We ran GGA-PBEsol on cubic CaRh2Sn [Fm-3m, #225] and found that its logarithmic average phonon frequency ω_log is 13.7 meV and its λ × mean-squared phonon energy is 26 meV². We ran GGA-PBEsol on LaBi3 [Pm-3m] and found that its logarithmic average phonon frequency ω_log is 6.0 meV, its clean-limit London penetration depth is 41 nm, its clean-limit coherence length is 257 nm, its Fermi-surface variation of the superconducting energy gap Δ is 33 % and its λ × mean-squared phonon energy is 43 meV².